DFT results

Q: What does r2SCAN give for rhombohedral ScGaO₃ (R3c, no. 161) (remark: doubtful: it includes the strain energy of another functional's geometry)?
A: The heat of formation is -2.92 eV atom⁻¹.

Task: estimate the PBEsol result for monoclinic Sc₂GaAlO₆ (Cm, no. 8).
Answer: heat of formation -2.97 eV atom⁻¹

Task: estimate the PBEsol result for RuNbO4 (Cmmm).
Answer: heat of formation -1.89 eV atom⁻¹

Task: estimate the PBE result for monoclinic TiNbCu₂ (P2/m, no. 10) (remark: doubtful: it includes the strain energy of another functional's geometry).
Answer: heat of formation 0.01 eV atom⁻¹